DFT results

When Ca on Hf's site next to W on Hf's site in monoclinic HfO2 (P21/c) (charge -2, spin 1, about C1 symmetry, nucleus: Hf with 7 O at 2.06 to 2.25 Å, 3.41 Å from the atom with the most spin) is calculated with DD-PBE0 on HSE06 geometries, the spin-up minus spin-down electron count in the atom's Voronoi cell is 0.004 electrons.
We ran PBEsol on HSE06 geometries on the B_C-Cl_C associate in 4H-SiC (P6₃mc) (4H polytype, charge +1, spin 1/2, on the hexagonal site of C and the quasi-cubic site of C, about Cs symmetry, nucleus: Si with 4 C at 1.88 to 1.91 Å and 1 Si at 2.62 Å, 2.62 Å from the atom with the most spin, mean of 2 alike) and found that its spin-up minus spin-down electron count in the atom's Voronoi cell is 0.049 electrons.
When a Co_Hf center in tetragonal HfSiO₄ (I4₁/amd) (charge +1, spin 3, about C1 symmetry, nucleus: Hf with 8 O at 2.07 to 2.28 Å, 3.87 Å from the atom with the most spin) is calculated with PBEsol on HSE06 geometries (remark: a lower, rearranged state exists; the ground state is unsure), the spin-up minus spin-down electron count in the atom's Voronoi cell is -0.006 electrons.
When the Ti_Zr-Va_O associate in monoclinic ZrO₂ (P2₁/c) (charge +1, spin 1/2, on the O site with 3 Zr at a mean 2.09 Å, about C1 symmetry, nucleus: Ti with 6 O at 1.95 to 2.33 Å, part of the defect and with the most spin) is calculated with HSE06 hybrid DFT, the spin-up minus spin-down electron count in the atom's Voronoi cell is 0.874 electrons, the net s-electron spin within the atom's projector augmented-wave sphere is 0.009 electrons, the p-orbital spin population in the atom's PAW sphere is 0.009 electrons and the integrated d spin density inside the atomic PAW sphere is 0.798 electrons.
When the Fe_Ga-Mg_Ga associate in alpha-GaN (charge 0, spin 2, about Cs symmetry, nucleus: N with 1 Fe at 1.93 Å and 3 Ga at 1.96 to 1.98 Å, 1.93 Å from the atom with the most spin) is calculated with r2SCAN on HSE06 geometries, the spin-up minus spin-down electron count in the atom's Voronoi cell is 0.143 electrons.
We ran DD-PBE0 on HSE06 geometries on a Crᵢ center in diamond-cubic Ge (at the measured lattice, charge +1, spin 5/2, about Td symmetry, nucleus: Ge with 4 Ge at 2.43 to 2.44 Å, 5.01 Å from the atom with the most spin, mean of 4 alike) and found that its spin-up minus spin-down electron count in the atom's Voronoi cell is 0.008 electrons.
When the Au_Si-Mnᵢ associate in c-Si (charge +1, spin 3/2, about C3v symmetry, nucleus: Si with 3 Si at 2.35 to 2.37 Å, 1 Au at 2.50 Å and 1 Mn at 2.72 Å, 2.72 Å from the atom with the most spin, mean of 3 alike) is calculated with DD-PBE0 on HSE06 geometries (remark: may be spin-contaminated; sensitive to the k-mesh), the spin-up minus spin-down electron count in the atom's Voronoi cell is -0.123 electrons.